CaNi2Sn [Pmma] | DFT (r2SCAN) | volume: 18 Å³ per atom
Y6BiSb3Se2 [C2/m] | r2SCAN+rVV10 | computed band gap: 0.0 eV
CaZrO3 [Pnma] | DFT (r2SCAN) | hole mass (along a): 1.2 m_e | hole mass (along b): 2.6 m_e | hole mass (along c): 3.0 m_e
Y2Co5Ni12 [R-3m] | DFT (r2SCAN) | electrons per atom (filled shells, Y 4d): 2.3 | band centre from the Fermi level (filled shells, Y 4d): -2.88 eV | electrons per atom (filled shells, Co 3d): 7.7 | band centre from the Fermi level (filled shells, Co 3d): -3.05 eV | electrons per atom (filled shells, Ni 3d): 8.8 | band centre from the Fermi level (filled shells, Ni 3d): -2.25 eV
CoLa4Ni3 [Pmm2] | DFT (r2SCAN) | states at the Fermi level: 0.75 per eV per atom
Mo3Se8V [P-6m2] | r2SCAN+rVV10 | elastic constant (C11): 174 GPa | elastic constant (C12): 47.6 GPa | elastic constant (C13): 14.3 GPa | elastic constant (C33): 40.7 GPa
CIn2OY6 [Fm-3m] | DFT (r2SCAN) | wavelength (dip in reflectance): 500 nm | reflectance (dip in reflectance): 46 %
TlCdNpCl6 [P-31c] | r2SCAN+rVV10 | nearest neighbours (Cd–Cl): 2.64 Å | nearest neighbours (Np–Cl): 2.75 Å | nearest neighbours (Tl–Cl): 3.16 Å